Calculations on tetragonal Pd5Ag2Te (space group I4mm) with PBEsol+DMFT yield a calculated energy band gap of 0.00 eV.
With HSE06, we obtain for orthorhombic Mn2IrO4 (space group Imma) (Imma chemical order, 46% hetero-pairs) (remark: not the ground state) a calculated energy band gap of 2.16 eV.
Calculations on monoclinic Ba3Cu6SiGe2 (space group C2/m) (+2.25% isotropic strain within the (001) plane) with HSE06 yield a calculated energy band gap of 0.00 eV.
Calculations on Ba2ZrS2Te2 (space group I4/mmm) (+3% uniaxial strain along [001]) with HSE06 yield a calculated energy band gap of 0.65 eV.